Computed values

| Formula | Case | Theory | Remark | Fermi level below the valence band edge (undoped host with as many holes in jellium) [eV] |
|---|---|---|---|---|
| InSb (F-43m) with Zn on 3.12% of the In sites (4.5×10²⁰ cm⁻³) | periodic array of neutral dopants, at the undoped r2SCAN+rVV10 lattice, no spin-orbit coupling | DFT (r2SCAN) | not checked against measurements | 0.199 |